* Rb₂Nb₂₅Sb₆Te₄I₂ (P-4m2): r2SCAN+rVV10 density 7.32 g cm⁻³, cohesive energy Ec 5.59 eV per atom, density of states at the Fermi level 0.456 per eV per atom
* NaCl-type CaSe (100): r2SCAN+rVV10 valence band maximum below the vacuum level 4.99 eV
* Ta₁₁O₂ (P1): DFT-r2SCAN E_form -0.61 eV per atom
* Mg₂Rh₂Hg (Cmcm): DFT-r2SCAN E_form -0.33 eV per atom
* Li₁₂Pt₉Al₂₆Si (01-12) (P-3m1): r2SCAN+rVV10 E_surf 1.12 J/m²
* Gd₂Os (I4/mmm): r2SCAN+rVV10 total magnetic moment per atom 0.00 μB/atom
* Mg₁₃Hg₄Al₁₂ (I-43m): DFT-r2SCAN K0 56 GPa
* HfNi₄Cu (R3m): DFT-r2SCAN (remark: the magnetic order is undecided) total magnetic moment per atom 0.03 μB/atom